First-principles data

C₁₀H₆N₄O₄ [Fmmm], at a pressure of 0.5 GPa by PET-MAD-S 1.6+D3(BJ) (machine-learned potential) (remark: without LO-TO splitting) → highest phonon wavenumber at q = 0 (without LO–TO splitting) 3192 1/cm
AgNi [Pmma] by DFT (PBEsol) (remark: without LO-TO splitting) → highest phonon wavenumber at q = 0 (without LO–TO splitting) 232 1/cm
ZrTi7S8 [P-6m2] by PET-MAD-S 1.6 (machine-learned potential) (remark: without LO-TO splitting) → highest phonon wavenumber at q = 0 (without LO–TO splitting) 382 1/cm
Cu₂PdSn₄ [C2/m] by PET-OMAD-S (machine-learned potential) (remark: without LO-TO splitting) → highest phonon wavenumber at q = 0 (without LO–TO splitting) 195 1/cm
Ag₂Lu [P6/mmm] by DFT (PBEsol) (remark: without LO-TO splitting) → highest phonon wavenumber at q = 0 (without LO–TO splitting) 178 1/cm
TaNi7 [Fm-3m] by MACE-MPA-0 (machine-learned potential) (remark: without LO-TO splitting) → highest phonon wavenumber at q = 0 (without LO–TO splitting) 260 1/cm
PdTa₄ [Fmmm] by EAM (force field) (remark: doubtful: it relaxed to a cell whose proportions differ from the given one's by over 8%; without LO-TO splitting) → highest phonon wavenumber at q = 0 (without LO–TO splitting) 166 1/cm
NiW₃ [Fm3̄m] by PET-OMat-S (machine-learned potential) (remark: without LO-TO splitting) → highest phonon wavenumber at q = 0 (without LO–TO splitting) 183 1/cm
K5AgO2Po [P4/mmm] by WC (remark: without LO-TO splitting) → highest phonon wavenumber at q = 0 (without LO–TO splitting) 527 1/cm
C₉H₆FeO₈ [P1̄], at a pressure of 0.5 GPa by rVV10 (remark: without LO-TO splitting) → highest phonon wavenumber at q = 0 (without LO–TO splitting) 3114 1/cm
Al₅Ni₄Pt [P4/m] by SevenNet-l3i5 (machine-learned potential) (remark: without LO-TO splitting) → highest phonon wavenumber at q = 0 (without LO–TO splitting) 358 1/cm
Al₂C₂CrTa₃ [P3m1] by DFT (PBEsol) (remark: without LO-TO splitting) → highest phonon wavenumber at q = 0 (without LO–TO splitting) 693 1/cm
Cd₅OTe₄ [I4̄m2] by DFT (PBEsol) (remark: without LO-TO splitting) → highest phonon wavenumber at q = 0 (without LO–TO splitting) 290 1/cm
CO₂Zr₆ [P3̄1m] by PET-MAD-S 1.6 (machine-learned potential) (remark: without LO-TO splitting) → highest phonon wavenumber at q = 0 (without LO–TO splitting) 512 1/cm
C₄H₄O₂ [P1̄] by HSE06+D3 (remark: without LO-TO splitting) → highest phonon wavenumber at q = 0 (without LO–TO splitting) 3138 1/cm
ScInS2 [P63/mmc] by PET-OMAD-S (machine-learned potential) (remark: without LO-TO splitting) → highest phonon wavenumber at q = 0 (without LO–TO splitting) 352 1/cm
C₃H₆N₂S [P2₁/c] by r²SCAN+D3(BJ) (remark: doubtful: the cells may differ in a second way, such as a distortion that only some of them made, so their differences needn't come from the stated change; without LO-TO splitting) → highest phonon wavenumber at q = 0 (without LO–TO splitting) 3551 1/cm
AlCuIrNi [Pmmm] by DFT (PBEsol) (remark: without LO-TO splitting) → highest phonon wavenumber at q = 0 (without LO–TO splitting) 373 1/cm
BiCN2F [Cmcm] by r2SCAN meta-GGA (remark: without LO-TO splitting) → highest phonon wavenumber at q = 0 (without LO–TO splitting) 2047 1/cm
PdPt₂Sb₂ [R3̄m] by DFT (PBEsol) (remark: without LO-TO splitting) → highest phonon wavenumber at q = 0 (without LO–TO splitting) 188 1/cm
CNNaO [R3m], at a pressure of 12 GPa by DFT (PBEsol) (remark: without LO-TO splitting) → highest phonon wavenumber at q = 0 (without LO–TO splitting) 2382 1/cm
ordered In₀.₅Al₀.₅As [P3m1], ε_biax = -1% in the (112̄0) plane by DFT (PBEsol) (remark: without LO-TO splitting) → highest phonon wavenumber at q = 0 (without LO–TO splitting) 348 1/cm
InLu₂Ni₄Si₃ [P4̄m2] by SevenNet-l3i5 (machine-learned potential) (remark: without LO-TO splitting) → highest phonon wavenumber at q = 0 (without LO–TO splitting) 398 1/cm
InNb₂Rh₂Sb [I4̄2d] by DFT (PBEsol) (remark: without LO-TO splitting) → highest phonon wavenumber at q = 0 (without LO–TO splitting) 238 1/cm